Computed values

According to ωB97M-V//ωB97X-D3(BJ), the gas-phase dissociation RuS3 → RuS2 + S (remark: not checked against measurements; unsure, as CCSD(T) disagrees; a ground state's spin is unsure) has a bond dissociation energy D_0 of 3.66 eV.